{"compound": "gas-phase dissociative electron attachment e⁻ + OEt → C2H5⁻ + O", "system": "parent molecule: ethoxyl radical", "method": "PBE0-D3(BJ)//ωB97X-D3(BJ)", "remark": "not checked against measurements; a structure keeps a stray imaginary mode", "thermochemical threshold energy at 0 K [eV]": 4.38}